Calculated properties

## free-standing (001) slab of monoclinic (P21/c) Hf0.5Zr0.5O2 with 6 cation layers, Hf and Zr in alternate planes, 2×1 cell, bare, doped with 1 Ce for Hf per 53 Å² cell, dopants in the outermost cation layer at the face with the lower vacuum level before doping
r²SCAN+rVV10 results
remark: not checked against measurements; the k-mesh can miss a band edge
surface ionization energy, face with the higher undoped-film vacuum level: 8.11 eV
ionisation energy at the face with the lower vacuum level before doping: 7.00 eV
EA, face with the higher undoped vacuum level: 6.18 eV
EA at the face with the lower vacuum level prior to doping: 5.08 eV
calculated Eg (counting any surface states): 1.92 eV

## TiSi2 (titanium disilicide) (Cmcm), V_Si-C_i associate, vacancy on the 4c Si site whose nearest neighbor is Si at 2.51 Å, in a hole beside the vacant site
r²SCAN results
remark: not checked against measurements
formation energy relative to that of C on Si's site, at the 4c Si site whose nearest neighbor is Si at 2.51 Å: -0.51 eV
formation energy relative to the most stable C site in the extreme Ti-rich limit, where a native defect has zero formation energy: 0.76 eV
formation energy relative to the most stable C site in the extreme Si-rich limit, where a native defect has zero formation energy: 1.55 eV
formation energy above that of the most favorable C site, for chemical potentials at the middle of their allowed range: 0.76 eV